First-principles data

With ωB97M-V//r²SCAN+rVV10, we obtain for the etch step *HfF5 + *O + HF(g) + H2O(g) → *HfF5-F + *O-H + H2O(g) (HF splitting its H-F bond over HfF5 and O, with H2O as the proton's relay) on amorphous HfO2 surface with an F coverage of 6.7 nm⁻² (at a site where one Hf atom starts bonded to F at 1.89, F at 2.06, F at 2.09, F at 2.15, F at 2.16, O at 1.96 Å, 1.19 nm² cell) (remark: not checked against measurements; a barrierless path may exist; a better way to the gas may need less; a higher saddle may lie on the way; a lower path may exist; one patch of a glass that a learned potential made; one site of one small amorphous model; the saddle may be that of another motion; the surface is metastable, as it has a lower form) an overall barrier including desorption (largest rise from any state to a later one) of 1.32 eV. With rev-vdW-DF2//r²SCAN+rVV10, we obtain for the etch step *MoF + *F → MoF2(g) (the Mo is an adatom, and takes F from the terrace) on Mo(110) at a terrace loading of 0.9 F/nm² (1.12 nm² cell) (remark: not checked against measurements; a higher saddle may lie on the way; the open-shell product is less sure) an overall barrier including desorption (largest rise from any state to a later one) of 5.16 eV. Calculations on N migration toward the Al/Ni-terminated (110) face of NiAl from just beneath it (1.4 N atoms/nm², from its most stable site 2.15 to 4.3 Å deep to that up to 2.15 Å deep) with rev-vdW-DF2 (remark: not checked against measurements) yield an overall activation energy (no ZPE) of 0.44 eV, a zero-point energy correction to the barrier of -0.02 eV and a ν_0(300 °C) of 6.8e+12 s⁻¹. Calculations on migration of the H atom from a deeper site toward the Al-terminated (110) surface of Al3Ti (1.4 H atoms/nm², from its most stable site 2.15 to 4.3 Å deep to that up to 2.15 Å deep) with rev-vdW-DF2 (remark: not checked against measurements) yield an overall activation energy (no ZPE) of 0.21 eV, a zero-point energy correction to the barrier of -0.01 eV and a ν_0(300 °C) of 7.6e+12 s⁻¹. With ωB97M-V//r²SCAN+rVV10, we obtain for the reaction O-H* + O-Zr(NMe2)3* → (O)2Zr(NMe2)2* + HNMe2 (later ligand exchange; following O-H* + Zr(NMe2)4 → O-Zr(NMe2)3* + HNMe2; the grafted Zr is bonded to two O of the surface) on hydroxylated m-ZrO2(-111) with 4.5 bridging OH groups per nm² (1.33 nm² cell) (remark: r2SCAN+rVV10 missed its lab check on barriers; other bonds change too) an overall energy barrier including desorption (largest rise from any state to a later one) of 1.71 eV. Calculations on hydrogen outdiffusion at the niobium (110) surface (1.6 H atoms/nm², from its most stable site 2.15 to 4.3 Å deep to that up to 2.15 Å deep) with BEEF-vdW on rescaled rev-vdW-DF2 geometries yield an overall activation energy (no ZPE) of 0.33 eV. Calculations on the reaction O-Hf(NEtMe)3* + NH2 → O-Hf(NEtMe)2(NMeCHMe)* + NH3 (hydrogen abstraction by a radical; following O-H* + Hf(NEtMe)4 → O-Hf(NEtMe)3* + HNEtMe; the grafted Hf is bonded to one O and one OH of the surface) on α-cristobalite SiO2(101) with 4.9 single silanols per nm² (1.63 nm² cell) with RPBE//r²SCAN+rVV10 (remark: not checked against measurements; no saddle was found) yield an overall energy barrier including desorption (largest rise from any state to a later one) of 0.00 eV. With RPBE on rescaled rev-vdW-DF2 geometries, we obtain for outward O diffusion at Si-terminated C54 TiSi2(111) (axes a < b < c, the most weakly bound atom of an adsorbed layer of 10.3 O atoms/nm² (7 per cell), with the others left on the surface, from its most stable site up to 2.15 Å deep to that on the surface) (remark: not checked against measurements; the clean surface is partly reconstructed; metastable, as a structure with another adatom moved lies lower) an overall activation energy (no ZPE) of 2.16 eV. With r²SCAN+rVV10, we obtain for the etch step *PtF3 + *F → PtF4(g) (the Pt is an adatom, and takes F from the terrace) on Pt(111) with 3.7 F per nm² on its terrace (1.07 nm² cell) (remark: not checked against measurements; its electronic state is in doubt; the open-shell product is less sure) an overall barrier including desorption (largest rise from any state to a later one) of 2.83 eV. Calculations on the etch step (*Si)3SiH + F2(g) → (*Si)3SiF + HF(g) (F2 replacing H) on H-terminated Si(111) with one H per top-layer Si atom (1.15 nm² cell) with rev-vdW-DF2//r²SCAN+rVV10 (remark: r2SCAN+rVV10 missed its lab check on barriers; a lower path may exist; no saddle was found) yield an overall barrier including desorption (largest rise from any state to a later one) of 0.12 eV. With r²SCAN+rVV10, we obtain for the ligand transfer F* + AlCl(CH3)2 → Cl* + AlF(CH3)2, which hands Cl to a top Ga atom (originally bonded to 3 F and 2 O; already with 2 Cl in place of as many F) on fluorinated β-phase Ga2O3(010) with 11.6 F per square nanometre (1.37 nm² cell) (remark: this method missed its lab check on barriers; a higher saddle may lie on the way; other bonds change too; the ligand ends on another atom; the surface is metastable, as it has a lower form) an overall barrier including desorption (largest rise from any state to a later one) of 1.62 eV. With rev-vdW-DF2, we obtain for carbon outdiffusion at the rhodium (110) surface (1.6 C atoms/nm², from its most stable site 2.15 to 4.3 Å deep to that up to 2.15 Å deep) an overall activation energy (no ZPE) of 1.58 eV, a zero-point energy correction to the barrier of -0.01 eV and a ν_0(300 °C) of 7.5e+12 s⁻¹.